Computed values

a shorted capacitor of polar (Pca21) Hf0.5Zr0.5O2 (001) between Ti-ended TiN(111) electrodes (8 cation planes thick, ordered alloy, rock-salt TiN strained to fit the film, abrupt single-domain model, polarization counted from cubic fluorite, with Al in place of the metal of the electrode's first plane at its top interface, polarized toward the top interface, planes counted from the interface that the polarization points away from) was studied in r2SCAN+rVV10 (remark: not checked against measurements; the film became distorted at an interface), where its out-of-plane polar cation-anion offset in cation plane 2 equals 0.25 Å, its out-of-plane polar cation-anion offset in cation plane 3 equals 0.26 Å, its out-of-plane polar cation-anion offset in cation plane 4 equals 0.26 Å, its out-of-plane polar cation-anion offset in cation plane 5 equals 0.26 Å, its out-of-plane polar cation-anion offset in cation plane 6 equals 0.26 Å and its out-of-plane polar cation-anion offset in cation plane 7 equals 0.18 Å.